DFT results

We ran DFT-LDA on a Gaᵢ (q = 0) center in ordered In₀.₈₇₅Ga₀.₁₂₅Se₀.₇₅S₀.₂₅ in P1, triclinic (32-atom cell, from the pure elements) (remark: doubtful: it includes the strain energy of another functional's geometry) and found that its defect formation energy is 1.09 eV.
We ran vdW-DF-C09 on a neutral Nb vacancy in HfNbSeTe3 in Pm (24-atom cell, from the pure elements) (remark: doubtful: it includes the strain energy of another functional's geometry) and found that its defect formation energy is 2.57 eV.
When a Vac_S (q = 0) center (site 1 of 4) in Zr₂NbMoS₈ in Imm2, orthorhombic (24-atom cell, from the pure elements) is calculated with HSE06 hybrid DFT (remark: doubtful: it includes the strain energy of another functional's geometry), the defect formation energy is 2.62 eV.
When a Ta_W (q = 0) center (next to 3 Mo and 5 W) in TaW₄Mo in P-3m1, trigonal (36-atom cell, from the pure elements) is calculated with OFR2 (remark: doubtful: it includes the strain energy of another functional's geometry), the defect formation energy is -0.40 eV.
We ran DFT (PBEsol) on a Ba_Sr (q = 0) center in ordered Ba₀.₅Sr₀.₂₅Ca₀.₂₅ in P4mm, tetragonal (32-atom cell, from the pure elements) and found that its defect formation energy is 0.01 eV.
When a Hᵢ (q = 0) center in AgBiW₂O₈ (silver bismuth tungstate) in C2/m, monoclinic (24-atom cell, from the pure elements) is calculated with HSE06 hybrid DFT (remark: doubtful: it includes the strain energy of another functional's geometry), the defect formation energy is 0.43 eV.
When a Hᵢ (q = 0) center in Zr₅Pb₃ in P6₃/mcm, hexagonal (32-atom cell, Pb-rich) is calculated with HSE06 hybrid DFT (remark: doubtful: it includes the strain energy of another functional's geometry), the defect formation energy is -0.25 eV.
When a Vac_Sn (q = 0) center in PdSn₂ in Fm-3m, cubic (24-atom cell, Pd-rich) is calculated with HSE06 hybrid DFT (remark: doubtful: it includes the strain energy of another functional's geometry), the defect formation energy is 0.33 eV.
When a Vac_Si (q = 0) center in ordered Hf₂CSi₀.₅Ge₀.₅ in P-6m2, hexagonal (32-atom cell, from the pure elements) is calculated with HSE06 hybrid DFT (remark: doubtful: it includes the strain energy of another functional's geometry), the defect formation energy is 2.11 eV.
When a Cᵢ (q = 0) center in SnGe₂C in P-6m2, hexagonal (32-atom cell, from the pure elements) is calculated with DFT-LDA (remark: doubtful: it includes the strain energy of another functional's geometry), the defect formation energy is 3.21 eV.
When a neutral O vacancy (site 2 of 7) in Na2S2O7 in P-1 (44-atom cell, from the pure elements) is calculated with DFT (PBEsol), the defect formation energy is 2.51 eV.
When a Vac_O (q = 0) center in MoOCl₃ (molybdenum oxytrichloride) in C2, monoclinic (30-atom cell, from the pure elements) is calculated with DFT-LDA (remark: doubtful: it includes the strain energy of another functional's geometry), the defect formation energy is 3.89 eV.
When an In_Cu (q = 0) center in CuInCl₄ in I-4, tetragonal (30-atom cell, from the pure elements) is calculated with DFT (PBEsol), the defect formation energy is -0.03 eV.
When a Vac_Ta (q = 0) center in Ta₃Mo₅ in Im-3m, cubic (32-atom cell, Ta-rich) is calculated with mBEEF (remark: doubtful: it includes the strain energy of another functional's geometry), the defect formation energy is 5.09 eV.
We ran r2SCAN+SOC on a Vac_Pd (q = 0) center (site 2 of 3) in Pd₅AuIn₆ in P2/m, monoclinic (24-atom cell, from the pure elements) (remark: doubtful: it includes the strain energy of another functional's geometry) and found that its defect formation energy is 0.90 eV.
When an Au_Al (q = 0) center in Hf₃Au₂CuAl₃ in P31m, trigonal (27-atom cell, from the pure elements) is calculated with HSE06 hybrid DFT (remark: doubtful: it includes the strain energy of another functional's geometry), the defect formation energy is -0.17 eV.